We ran r²SCAN + SOC on holes in SrSiTeO6 (P312) (remark: The holes are so heavy that they may hop rather than move in bands, which the calculation assumes) and found that its Seebeck coefficient at 600 K (doping 1e+18 per cm³) is 884 μV/K, its Seebeck coefficient at 600 K (doping 1e+19 per cm³) is 686 μV/K, its Seebeck coefficient at 600 K (doping 1e+20 per cm³) is 488 μV/K and its Seebeck coefficient at 600 K (doping 1e+21 per cm³) is 289 μV/K.
When La3Ge6N11 (P4bm, No. 100) is calculated with r2SCAN, the largest shear thickness coupling k2 is 3.1 %, the largest clamped film e31f is 0.25 C/m² and the largest harvesting figure is 0.37 GPa.
When Sm2O2S (P-3m1) (at 600 K) is calculated with r2SCAN, the median free path (heat carriers) is 32 nm, the median speed (heat carriers) is 2.7 km/s and the median lifetime (heat carriers) is 11 ps.
We ran r2SCAN on La8As4PS3 (R-3m, No. 166) and found that its phonon-limited resistivity at 300 K is 21.0 μΩ cm.
When MgZrIrAl (F-43m) is calculated with r2SCAN, the strongest Raman line is 252 cm-1, the strongest Raman line percent of area is 76, the strongest Raman line efficiency is 6400 ×10⁻⁹ per cm per sr, the total Raman efficiency is 8500 ×10⁻⁹ per cm per sr and the mean electronic permittivity is 17.48.
When calcite-type InBO3 is calculated with r2SCAN, the rms displacement at 298 K (In, c) is 0.064 Å, the rms displacement at 298 K (In, perpendicular to c) is 0.062 Å, the rms displacement at 298 K (B, c) is 0.076 Å, the rms displacement at 298 K (B, perpendicular to c) is 0.064 Å, the rms displacement at 298 K (O, c) is 0.089 Å and the rms displacement at 298 K (O, perpendicular to c) is 0.071 Å.
When Na2S2O7 (P-1, No. 2) (at a temperature of 300 K) is calculated with r2SCAN, the lattice thermal conductivity within one 100 nm grain (a) is 1.0 W/(m K), the lattice thermal conductivity within one 100 nm grain (b) is 0.90 W/(m K) and the lattice thermal conductivity within one 100 nm grain (c) is 0.99 W/(m K).
We ran PBEsol+U on CuMoO4-III (P-1, No. 2) (remark: without LO-TO splitting) and found that its top optical phonon is 880 cm-1.
When rock-salt YSe is calculated with r2SCAN, the plasma energy is 6.5 eV, the root mean square Fermi speed is 0.88 ×10⁶ m/s, the states of both spins at Fermi level is 0.50 per eV per atom, the electron phonon coupling lambda is 0.96, the transport electron phonon coupling is 1.46 and the phonon energy below which half of the transport coupling lies is 8.5 meV.
When MgZr3N (Pm-3m) is calculated with r2SCAN, the phonon-limited resistivity at 300 K is 33.0 μΩ cm.
We ran r2SCAN on K3B6O10Cl (R3m, No. 160) and found that its refractive indices for light polarised (across c) is 1.568 and its refractive indices for light polarised (along c) is 1.521.
We ran r²SCAN + SOC on holes in the valence band of SnNb3S6 (P6322, No. 182) (remark: The undoped crystal's own electrons and holes change the coefficient by 10 μV/K or more up to 10²¹ per cm³ at 300 K, up to 10²¹ at 600 K and up to 10²¹ at 900 K, and the second set's often at heavier doping and lower temperature too. Those values hang on the overlap, and on giving electrons and holes the same relaxation time. r2SCAN can close a real gap. HSE06 gives these bands no gap) and found that its Seebeck coefficient at 300 K (doping 1e+18 per cm³) is 14 μV/K, its Seebeck coefficient at 300 K (doping 1e+19 per cm³) is 14 μV/K, its Seebeck coefficient at 300 K (doping 1e+20 per cm³) is 14 μV/K and its Seebeck coefficient at 300 K (doping 1e+21 per cm³) is 11 μV/K.
When holes in the valence band of Ba2NbN3 (C2/c, No. 15) is calculated with r²SCAN + SOC, the Seebeck coefficient at 600 K (doping 1e+18 per cm³) is 767 μV/K, the Seebeck coefficient at 600 K (doping 1e+19 per cm³) is 569 μV/K, the Seebeck coefficient at 600 K (doping 1e+20 per cm³) is 372 μV/K and the Seebeck coefficient at 600 K (doping 1e+21 per cm³) is 187 μV/K.
When Ca2Pb (Pnma, No. 62) is calculated with r2SCAN, the electronic permittivity is 15.9, the ionic permittivity is 9.73, the refractive index is 3.98, the birefringence is 0.349, the reflectance below the gap is 0.358 and the electronic polarisability is 19.4 Å³ per formula unit.
When Ca5MgS6 (C2/m, No. 12) is calculated with r2SCAN, the rms displacement at 298 K (Ca, a) is 0.089 Å, the rms displacement at 298 K (Ca, b) is 0.088 Å, the rms displacement at 298 K (Ca, c) is 0.089 Å, the rms displacement at 298 K (Mg, a) is 0.113 Å, the rms displacement at 298 K (Mg, b) is 0.115 Å and the rms displacement at 298 K (Mg, c) is 0.114 Å.
When CaMg5Se6 (C2/m, No. 12) is calculated with r2SCAN, the vibrational free energy (50 K) is 30 meV/atom, the vibrational free energy (100 K) is 26 meV/atom, the vibrational free energy (200 K) is 8 meV/atom, the vibrational free energy (298 K) is -22 meV/atom, the vibrational free energy (600 K) is -157 meV/atom and the vibrational free energy (1000 K) is -394 meV/atom.